Computed values

Formula, Case, Method, QTAIM (Bader) charge of the reacting Ru atom at the transition state [e], QTAIM (Bader) charge of the reacting Mo atom at the transition state [e], QTAIM (Bader) charge of the reacting Cl atom at the transition state [e]
bare Ru(0001), "reaction MoCl4* → MoCl3* + Cl* (further dissociation; following MoCl5 → MoCl4* + Cl*; the grafted Mo is bonded to one Ru of the surface), 1.01 nm² cell", r2SCAN+rVV10, -0.04, 1.15, -0.53